Simulation summary

An O atom (neighbours Ga at 1.94 Å (which has 5 O), Ga at 1.99 Å (5 O), In at 2.24 Å (5 O), In at 2.30 Å (6 O); 1.74 Å from the defect) at an O vacancy (charge +2; the missing O was bonded to 3 Ga; nearest metals Ga at 1.7 Å, Ga at 2.1 Å, Ga at 2.7 Å, Ga at 2.7 Å and In at 3.3 Å) in InGaZnO4 (amorphous, quench rate = 3 K/ps) was studied in r2SCAN with a full core hole (remark: such values missed their lab check; a learned potential made the glass; includes a lasting rearrangement of the glass), where its O K-edge XANES onset shift (same atom, with defect minus without) equals 0.25 eV and its O K-edge absorption centroid shift relative to the same atom without the defect equals 0.14 eV.
Within r2SCAN with a full core hole, an O atom (of a hydroxyl; neighbours Zn at 2.10 Å (which has 4 O), In at 2.28 Å (5 O), In at 2.36 Å (6 O); H at 0.998 Å; 1.0 Å from the defect) at interstitial H (charge +1; as a hydroxyl; nearest metals Zn at 2.5 Å, In at 2.6 Å, In at 2.7 Å, In at 3.1 Å and Ga at 3.2 Å) in amorphous indium gallium zinc oxide with an atomic ratio of In:Ga:Zn = 5:1:6 (remark: such values missed their lab check; a learned potential made the glass) is found to have an O K-edge XANES onset shift (same atom, with defect minus without) of 1.78 eV and an O K-edge absorption centroid shift relative to the same atom without the defect of 0.71 eV.
Within r2SCAN with a full core hole, an O atom (neighbours Ga at 1.96 Å (which has 4 O), Zn at 2.01 Å (4 O), In at 2.05 Å (4 O); 1.81 Å from the defect) at an O vacancy (charge +2; the missing O was bonded to 3 In and 1 Ga; nearest metals Ga at 1.6 Å, In at 2.1 Å, In at 2.5 Å, In at 2.8 Å and In at 3.3 Å) in amorphous indium gallium zinc oxide with an atomic ratio of In:Ga:Zn = 4:1:1 (remark: such values missed their lab check; a learned potential made the glass) is found to have an O K-edge XANES onset shift (same atom, with defect minus without) of -0.50 eV and an O K-edge absorption centroid shift relative to the same atom without the defect of -0.41 eV.
Within r2SCAN with half a core hole, an O atom (neighbours Ga at 1.77 Å (which has 4 O), Ga at 1.94 Å (3 O), Ga at 1.95 Å (6 O); 3.23 Å from the defect) at an O vacancy (charge 0; the missing O was bonded to 3 Ga; nearest metals Ga at 1.7 Å, Ga at 1.9 Å, Ga at 3.1 Å, Ga at 3.2 Å and Ga at 3.7 Å) in amorphous Ga2O3 (remark: such values missed their lab check; a learned potential made the glass; includes a lasting rearrangement of the glass) is found to have an O K-edge XANES onset shift (same atom, with defect minus without) of -0.49 eV and an O K-edge absorption centroid shift relative to the same atom without the defect of 0.00 eV.
An O atom (neighbours Zn at 1.97 Å (which has 4 O), Zn at 2.01 Å (3 O), Zn at 2.03 Å (4 O), In at 2.17 Å (6 O); 3.1 Å from the defect) at an O vacancy (charge 0; the missing O was bonded to 1 Ga and 2 Zn; nearest metals Ga at 1.5 Å, Zn at 1.6 Å, Zn at 2.0 Å, Zn at 3.5 Å and Zn at 3.6 Å) in amorphous indium gallium zinc oxide with an atomic ratio of In:Ga:Zn = 1:1:2 was studied in r2SCAN with half a core hole (remark: such values missed their lab check; a learned potential made the glass), where its O K-edge XANES onset shift (same atom, with defect minus without) equals -0.48 eV and its O K-edge absorption centroid shift relative to the same atom without the defect equals -0.03 eV.
Within LAK with a full core hole on r2SCAN geometries, the O atom (of those within 4 Å) whose 1s level changes most at an O vacancy (charge 0) in amorphous indium gallium oxide with an atomic In:Ga ratio of 3:1 (remark: such values missed their lab check; a learned potential made the glass; some sites may ionize in a larger cell; some sites aren't minima in HSE06; some sites include a lasting rearrangement of the glass) is found to have a mean shift of the O K-edge absorption onset relative to the same atom in the defect-free structure (14 sites) of -0.32 eV, a chemical shift of the O K absorption edge onset relative to the same atom with no defect (bottom of the range over 14 sites) of -0.92 eV, an O K-edge absorption onset shift relative to the same atom without the defect, maximum over 14 sites of 0.42 eV, a standard deviation (1σ) of the O K-edge absorption onset shift over 14 sites of 0.37 eV, an O K-edge XANES onset energy shift with respect to the same atom in the defect-free host, averaged over the 5 sites where the absorber is bonded to 2 In and 1 Ga of -0.30 eV and a shift of the onset of the O K-edge absorption (relative to the same atom without the defect, mean over the 4 sites where it's bonded to 3 In) of -0.39 eV.
Within r2SCAN with a full core hole, an O atom (neighbours Zn at 1.94 Å (which has 4 O), In at 2.09 Å (5 O), In at 2.24 Å (6 O), Zn at 2.27 Å (4 O); 1.68 Å from the defect) at an O vacancy (charge +2; the missing O was bonded to 1 In and 3 Zn; nearest metals Zn at 1.9 Å, In at 2.1 Å, Zn at 2.2 Å, Zn at 3.1 Å and Zn at 3.2 Å) in amorphous In-Zn oxide (In:Zn = 1:1) (remark: such values missed their lab check; a learned potential made the glass) is found to have an O K-edge XANES onset shift (same atom, with defect minus without) of -0.52 eV and an O K-edge absorption centroid shift relative to the same atom without the defect of -0.01 eV.
An O atom (of a hydroxyl; neighbours Zn at 1.97 Å (which has 5 O), In at 2.25 Å (6 O); H at 0.983 Å; 0.98 Å from the defect) at interstitial H (charge +1; as a hydroxyl; nearest metals Ga at 2.3 Å, Zn at 2.5 Å, In at 2.5 Å, Ga at 2.6 Å and Zn at 2.9 Å) in amorphous indium gallium zinc oxide with an atomic ratio of In:Ga:Zn = 2:1:2 was studied in r2SCAN with half a core hole (remark: such values missed their lab check; a learned potential made the glass), where its O K-edge XANES onset shift (same atom, with defect minus without) equals 1.84 eV and its O K-edge absorption centroid shift relative to the same atom without the defect equals 1.34 eV.
Within LAK with a full core hole on r2SCAN geometries, an O atom (neighbours Ga at 1.85 Å (which has 4 O), In at 2.15 Å (6 O), In at 2.18 Å (6 O); 3.21 Å from the defect) at an O vacancy (charge 0; the missing O was bonded to 2 In and 1 Ga; nearest metals Ga at 1.6 Å, In at 1.9 Å, In at 2.6 Å, In at 3.5 Å and In at 3.7 Å) in amorphous indium gallium zinc oxide with an atomic ratio of In:Ga:Zn = 3:1:1 (remark: such values missed their lab check; a learned potential made the glass; it may ionize in a larger cell) is found to have an O K-edge XANES onset shift (same atom, with defect minus without) of -0.36 eV and an O K-edge absorption centroid shift relative to the same atom without the defect of 0.14 eV.
Within r2SCAN with half a core hole, an O atom (neighbours Ga at 1.85 Å (which has 4 O), In at 2.06 Å (4 O), In at 2.14 Å (5 O); 2.52 Å from the defect) at an O vacancy (charge 0; the missing O was bonded to 4 In; nearest metals In at 1.8 Å, In at 2.2 Å, In at 2.3 Å, In at 2.5 Å and In at 3.7 Å) in amorphous In-Ga-Zn oxide (In:Ga:Zn = 5:1:3) (remark: such values missed their lab check; a learned potential made the glass) is found to have an O K-edge XANES onset shift (same atom, with defect minus without) of -0.50 eV and an O K-edge absorption centroid shift relative to the same atom without the defect of -0.37 eV.
Within r2SCAN with a full core hole, an O atom (neighbours In at 2.13 Å (which has 6 O), In at 2.15 Å (6 O), In at 2.16 Å (6 O), Zn at 2.28 Å (3 O); 3.62 Å from the defect) at an O vacancy (charge 0; the missing O was bonded to 1 In and 3 Zn; nearest metals Zn at 1.7 Å, Zn at 1.9 Å, In at 2.2 Å, Zn at 2.4 Å and Zn at 3.1 Å) in amorphous indium zinc oxide with an atomic In:Zn ratio of 1:3 (remark: such values missed their lab check; a learned potential made the glass; it may ionize in a larger cell) is found to have an O K-edge XANES onset shift (same atom, with defect minus without) of -0.37 eV and an O K-edge absorption centroid shift relative to the same atom without the defect of -0.15 eV.
Within r2SCAN with half a core hole, an O atom (of a hydroxyl; neighbours Zn at 1.94 Å (which has 5 O), In at 2.11 Å (5 O); H at 1.017 Å; 1.02 Å from the defect) at interstitial H (charge +1; as a hydroxyl; nearest metals Zn at 2.3 Å, In at 2.4 Å, Ga at 2.5 Å, Zn at 2.7 Å and In at 3.0 Å) in amorphous indium gallium zinc oxide with an atomic ratio of In:Ga:Zn = 4:2:3 (remark: such values missed their lab check; a learned potential made the glass; includes a lasting rearrangement of the glass) is found to have an O K-edge XANES onset shift (same atom, with defect minus without) of 1.03 eV and an O K-edge absorption centroid shift relative to the same atom without the defect of 1.19 eV.